First-principles data

r²SCAN gives TaReB (Ima2) a net moment of 0.00 μB/atom. r2SCAN+rVV10 gives Cs$_{2}$TlMnICl$_{5}$ (#123) a volume of 31.9 Å³/atom. r2SCAN+U gives MnB4O7 (Cmcm) an energy of formation of -2.57 eV/atom. r2SCAN+rVV10 predicts that YRu3P4 (Pc) has a calculated band gap of 0.00 eV. PBEsol+DMFT at 600 K, paramagnetic predicts that BiCo$_{2}$O$_{6}$ (#162) (double counting: following, bands: pbesol, kelvin: 600) has a paramagnet's gap by DMFT of 0.0 eV, a mass enhancement by DMFT of 1.69, an electronic heat capacity coefficient γ by DMFT, per formula unit of 47.5 mJ/(mol K²), a paramagnet's largest lasting local moment along one axis by DMFT of 0.49 μB and a largest instantaneous local moment along one axis by DMFT of 1.46 μB. r²SCAN predicts that Ba3Ti2VN6 (P4/nmm) has a shear modulus of 45 GPa and a Young's modulus of 119 GPa. r²SCAN predicts that YFeScCrN$_{4}$ (#12) has an energy of formation of -1.26 eV/atom. HSE06+D3 predicts that Sc$_{2}$TiSb$_{2}$S$_{8}$ (#12) has a calculated least direct gap of 1.62 eV, a calculated band gap with spin-orbit coupling of 1.51 eV, a density of 3.55 g/cm³ and an energy above competing phases of 62 meV/atom.